B2 AlIr | r²SCAN (remark: metallic, and in good metals electrons carry most of the heat) | κel at 300 K from the Wiedemann–Franz relation 230 W/m·K | B/G 1.92 | speed of longitudinal sound waves 5.61 km s⁻¹ | S-wave velocity VS 3.11 km s⁻¹ | vm 3.46 km s⁻¹ | θ_Debye 434 K | amorphous limit of the lattice thermal conductivity 1.2 W/m·K
hafnium indium carbide (R-3m, no. 166) | r²SCAN (remark: metallic, and in good metals electrons carry most of the heat) | κel at 300 K from the Wiedemann–Franz relation 59 W/m·K | B/G 1.45 | speed of longitudinal sound waves 4.79 km s⁻¹ | S-wave velocity VS 2.87 km s⁻¹ | vm 3.17 km s⁻¹ | θ_Debye 363 K | amorphous limit of the lattice thermal conductivity 0.87 W/m·K [measured: Hf2InC (211 MAX phase, P63/mmc): Debye temperature = 330 K (calorimetric)]
V5Mo (Cmmm) | r²SCAN (remark: metallic, and in good metals electrons carry most of the heat) | κel at 300 K from the Wiedemann–Franz relation 28 W/m·K | B/G 3.58 | speed of longitudinal sound waves 5.72 km s⁻¹ | S-wave velocity VS 2.58 km s⁻¹ | vm 2.91 km s⁻¹ | θ_Debye 362 K | amorphous limit of the lattice thermal conductivity 1.1 W/m·K
MgPd5Se (P4/mmm, no. 123) | r²SCAN (remark: metallic, and in good metals electrons carry most of the heat) | κel at 300 K from the Wiedemann–Franz relation 27 W/m·K | B/G 2.81 | speed of longitudinal sound waves 4.69 km s⁻¹ | S-wave velocity VS 2.30 km s⁻¹ | vm 2.58 km s⁻¹ | θ_Debye 306 K | amorphous limit of the lattice thermal conductivity 0.81 W/m·K
GdNi2B2C (I4/mmm) | r²SCAN (remark: metallic, and in good metals electrons carry most of the heat) | electronic contribution to the thermal conductivity (WF law, PBEsol, 300 K) 32 W/m·K | B/G 2.39 | speed of longitudinal sound waves 6.15 km s⁻¹ | S-wave velocity VS 3.19 km s⁻¹ | vm 3.57 km s⁻¹ | θ_Debye 479 K | amorphous limit of the lattice thermal conductivity 1.4 W/m·K
CLaZn (C2/m, no. 12) | r²SCAN (remark: metallic, and in good metals electrons carry most of the heat) | electronic contribution to the thermal conductivity (WF law, PBEsol, 300 K) 11 W/m·K | B/G 3.90 | speed of longitudinal sound waves 3.84 km s⁻¹ | S-wave velocity VS 1.68 km s⁻¹ | vm 1.89 km s⁻¹ | θ_Debye 207 K | amorphous limit of the lattice thermal conductivity 0.54 W/m·K
dinickel silicide (P4/nmm, no. 129) | r²SCAN (remark: metallic, and in good metals electrons carry most of the heat) | κel at 300 K from the Wiedemann–Franz relation 44 W/m·K | B/G 3.35 | speed of longitudinal sound waves 6.29 km s⁻¹ | S-wave velocity VS 2.91 km s⁻¹ | vm 3.27 km s⁻¹ | θ_Debye 435 K | amorphous limit of the lattice thermal conductivity 1.3 W/m·K
B1 yttrium monoselenide | r²SCAN (remark: metallic, and in good metals electrons carry most of the heat) | κel at 300 K from the Wiedemann–Franz relation 19 W/m·K | B/G 2.41 | speed of longitudinal sound waves 4.75 km s⁻¹ | S-wave velocity VS 2.45 km s⁻¹ | vm 2.75 km s⁻¹ | θ_Debye 284 K | amorphous limit of the lattice thermal conductivity 0.65 W/m·K
ZrAgZnSn (Pmmm) | r²SCAN (remark: metallic, and in good metals electrons carry most of the heat) | κel at 300 K from the Wiedemann–Franz relation 46 W/m·K | B/G 1.93 | speed of longitudinal sound waves 4.60 km s⁻¹ | S-wave velocity VS 2.55 km s⁻¹ | vm 2.84 km s⁻¹ | θ_Debye 316 K | amorphous limit of the lattice thermal conductivity 0.76 W/m·K
C2Nb3 (R-3c, no. 167) | r²SCAN (remark: metallic, and in good metals electrons carry most of the heat) | κel at 300 K from the Wiedemann–Franz relation 13 W/m·K | B/G 2.03 | speed of longitudinal sound waves 7.56 km s⁻¹ | S-wave velocity VS 4.13 km s⁻¹ | vm 4.60 km s⁻¹ | θ_Debye 583 K | amorphous limit of the lattice thermal conductivity 1.6 W/m·K
Au2LaMgZn2 (P-3m1, no. 164) | r²SCAN (remark: metallic, and in good metals electrons carry most of the heat) | κel at 300 K from the Wiedemann–Franz relation 21 W/m·K | B/G 5.45 | speed of longitudinal sound waves 3.36 km s⁻¹ | S-wave velocity VS 1.29 km s⁻¹ | vm 1.46 km s⁻¹ | θ_Debye 159 K | amorphous limit of the lattice thermal conductivity 0.44 W/m·K
BaCaSr2Zn (P4/mmm, no. 123) | r²SCAN (remark: metallic, and in good metals electrons carry most of the heat) | κel at 300 K from the Wiedemann–Franz relation 8.8 W/m·K | B/G 1.58 | speed of longitudinal sound waves 3.20 km s⁻¹ | S-wave velocity VS 1.88 km s⁻¹ | vm 2.08 km s⁻¹ | θ_Debye 170 K | amorphous limit of the lattice thermal conductivity 0.29 W/m·K
AgCaMg (Pnma, no. 62) | r²SCAN (remark: metallic, and in good metals electrons carry most of the heat) | κel at 300 K from the Wiedemann–Franz relation 60 W/m·K | B/G 2.49 | speed of longitudinal sound waves 4.09 km s⁻¹ | S-wave velocity VS 2.09 km s⁻¹ | vm 2.34 km s⁻¹ | θ_Debye 239 K | amorphous limit of the lattice thermal conductivity 0.54 W/m·K
Zr3Zn (Pm-3n) | r²SCAN (remark: metallic, and in good metals electrons carry most of the heat) | κel at 300 K from the Wiedemann–Franz relation 16 W/m·K | B/G 1.83 | speed of longitudinal sound waves 5.02 km s⁻¹ | S-wave velocity VS 2.82 km s⁻¹ | vm 3.14 km s⁻¹ | θ_Debye 341 K | amorphous limit of the lattice thermal conductivity 0.79 W/m·K
Ag3S4Si (I-42m, no. 121) | r²SCAN (remark: metallic, and in good metals electrons carry most of the heat) | κel at 300 K from the Wiedemann–Franz relation 3.4 W/m·K | B/G 4.80 | speed of longitudinal sound waves 4.21 km s⁻¹ | S-wave velocity VS 1.70 km s⁻¹ | vm 1.92 km s⁻¹ | θ_Debye 205 K | amorphous limit of the lattice thermal conductivity 0.54 W/m·K
Ga4Sm9 (I4/m, no. 87) | r²SCAN (remark: metallic, and in good metals electrons carry most of the heat) | κel at 300 K from the Wiedemann–Franz relation 3.3 W/m·K | B/G 1.96 | speed of longitudinal sound waves 3.38 km s⁻¹ | S-wave velocity VS 1.86 km s⁻¹ | vm 2.07 km s⁻¹ | θ_Debye 204 K | amorphous limit of the lattice thermal conductivity 0.43 W/m·K
Al2Au2Sr (I4/mmm, no. 139) | r²SCAN (remark: metallic, and in good metals electrons carry most of the heat) | κel at 300 K from the Wiedemann–Franz relation 45 W/m·K | B/G 3.52 | speed of longitudinal sound waves 3.51 km s⁻¹ | S-wave velocity VS 1.59 km s⁻¹ | vm 1.80 km s⁻¹ | θ_Debye 191 K | amorphous limit of the lattice thermal conductivity 0.48 W/m·K
Ti8AlC4 (I4/m) | r²SCAN (remark: metallic, and in good metals electrons carry most of the heat) | κel at 300 K from the Wiedemann–Franz relation 14 W/m·K | B/G 2.12 | speed of longitudinal sound waves 7.59 km s⁻¹ | S-wave velocity VS 4.09 km s⁻¹ | vm 4.56 km s⁻¹ | θ_Debye 571 K | amorphous limit of the lattice thermal conductivity 1.6 W/m·K
Cd3Y (Cmcm, no. 63) | r²SCAN (remark: metallic, and in good metals electrons carry most of the heat) | κel at 300 K from the Wiedemann–Franz relation 38 W/m·K | B/G 2.51 | speed of longitudinal sound waves 3.57 km s⁻¹ | S-wave velocity VS 1.82 km s⁻¹ | vm 2.04 km s⁻¹ | θ_Debye 213 K | amorphous limit of the lattice thermal conductivity 0.49 W/m·K
MoRuV6 (P4/mmm, no. 123) | r²SCAN (remark: metallic, and in good metals electrons carry most of the heat) | κel at 300 K from the Wiedemann–Franz relation 60 W/m·K | B/G 3.81 | speed of longitudinal sound waves 6.27 km s⁻¹ | S-wave velocity VS 2.76 km s⁻¹ | vm 3.12 km s⁻¹ | θ_Debye 391 K | amorphous limit of the lattice thermal conductivity 1.2 W/m·K
niobium (Fd-3m, no. 227) | r²SCAN (remark: metallic, and in good metals electrons carry most of the heat) | κel at 300 K from the Wiedemann–Franz relation 18 W/m·K | B/G 3.68 | speed of longitudinal sound waves 5.40 km s⁻¹ | S-wave velocity VS 2.41 km s⁻¹ | vm 2.72 km s⁻¹ | θ_Debye 305 K | amorphous limit of the lattice thermal conductivity 0.81 W/m·K [measured: Nb (Im-3m): longitudinal speed of sound = 4.986 km/s (298 K, quasi-isotropic), transverse speed of sound = 2092 m/s (293 K), Debye temperature = 276 K (calorimetric, limit T to 0 K)]
Mg3Rh4Si (I4/mmm) | r²SCAN (remark: metallic, and in good metals electrons carry most of the heat) | κel at 300 K from the Wiedemann–Franz relation 160 W/m·K | B/G 1.85 | speed of longitudinal sound waves 5.94 km s⁻¹ | S-wave velocity VS 3.33 km s⁻¹ | vm 3.71 km s⁻¹ | θ_Debye 459 K | amorphous limit of the lattice thermal conductivity 1.2 W/m·K
Ni3Sn4 (R-3m) | r²SCAN (remark: metallic, and in good metals electrons carry most of the heat) | κel at 300 K from the Wiedemann–Franz relation 100 W/m·K | B/G 2.05 | speed of longitudinal sound waves 4.66 km s⁻¹ | S-wave velocity VS 2.53 km s⁻¹ | vm 2.82 km s⁻¹ | θ_Debye 319 K | amorphous limit of the lattice thermal conductivity 0.78 W/m·K
Nb2AuSn (I4/mmm) | r²SCAN (remark: metallic, and in good metals electrons carry most of the heat) | κel at 300 K from the Wiedemann–Franz relation 58 W/m·K | B/G 2.89 | speed of longitudinal sound waves 4.69 km s⁻¹ | S-wave velocity VS 2.28 km s⁻¹ | vm 2.57 km s⁻¹ | θ_Debye 290 K | amorphous limit of the lattice thermal conductivity 0.74 W/m·K
BaInPdSn2 (I4mm, no. 107) | r²SCAN (remark: metallic, and in good metals electrons carry most of the heat) | κel at 300 K from the Wiedemann–Franz relation 31 W/m·K | B/G 2.20 | speed of longitudinal sound waves 3.60 km s⁻¹ | S-wave velocity VS 1.92 km s⁻¹ | vm 2.14 km s⁻¹ | θ_Debye 212 K | amorphous limit of the lattice thermal conductivity 0.46 W/m·K
BNb5Si3 (P63/mcm, no. 193) | r²SCAN (remark: metallic, and in good metals electrons carry most of the heat) | κel at 300 K from the Wiedemann–Franz relation 19 W/m·K | B/G 1.56 | speed of longitudinal sound waves 7.52 km s⁻¹ | S-wave velocity VS 4.42 km s⁻¹ | vm 4.90 km s⁻¹ | θ_Debye 594 K | amorphous limit of the lattice thermal conductivity 1.5 W/m·K
CoPd2Pt5 (I4/mmm) | r²SCAN (remark: metallic, and in good metals electrons carry most of the heat) | electronic contribution to the thermal conductivity (WF law, PBEsol, 300 K) 21 W/m·K | B/G 2.91 | speed of longitudinal sound waves 4.41 km s⁻¹ | S-wave velocity VS 2.14 km s⁻¹ | vm 2.41 km s⁻¹ | θ_Debye 292 K | amorphous limit of the lattice thermal conductivity 0.80 W/m·K
CuHfInPt (F-43m, no. 216) | r²SCAN (remark: metallic, and in good metals electrons carry most of the heat) | κel at 300 K from the Wiedemann–Franz relation 16 W/m·K | B/G 4.09 | speed of longitudinal sound waves 4.00 km s⁻¹ | S-wave velocity VS 1.72 km s⁻¹ | vm 1.94 km s⁻¹ | θ_Debye 225 K | amorphous limit of the lattice thermal conductivity 0.63 W/m·K
Al2Zr3 (P42/mnm, no. 136) | r²SCAN (remark: metallic, and in good metals electrons carry most of the heat) | κel at 300 K from the Wiedemann–Franz relation 6.2 W/m·K | B/G 1.62 | speed of longitudinal sound waves 6.17 km s⁻¹ | S-wave velocity VS 3.59 km s⁻¹ | vm 3.99 km s⁻¹ | θ_Debye 434 K | amorphous limit of the lattice thermal conductivity 0.99 W/m·K
Ga3PdSr2 (Pmm2, no. 25) | r²SCAN (remark: metallic, and in good metals electrons carry most of the heat) | κel at 300 K from the Wiedemann–Franz relation 21 W/m·K | B/G 2.25 | speed of longitudinal sound waves 3.82 km s⁻¹ | S-wave velocity VS 2.02 km s⁻¹ | vm 2.26 km s⁻¹ | θ_Debye 229 K | amorphous limit of the lattice thermal conductivity 0.51 W/m·K
Al2Au2BaMg (P-3m1, no. 164) | r²SCAN (remark: metallic, and in good metals electrons carry most of the heat) | κel at 300 K from the Wiedemann–Franz relation 52 W/m·K | B/G 1.96 | speed of longitudinal sound waves 3.88 km s⁻¹ | S-wave velocity VS 2.14 km s⁻¹ | vm 2.38 km s⁻¹ | θ_Debye 249 K | amorphous limit of the lattice thermal conductivity 0.56 W/m·K
NbSc2Si2 (P4/mbm, no. 127) | r²SCAN (remark: metallic, and in good metals electrons carry most of the heat) | κel at 300 K from the Wiedemann–Franz relation 17 W/m·K | B/G 1.34 | speed of longitudinal sound waves 7.28 km s⁻¹ | S-wave velocity VS 4.45 km s⁻¹ | vm 4.92 km s⁻¹ | θ_Debye 557 K | amorphous limit of the lattice thermal conductivity 1.3 W/m·K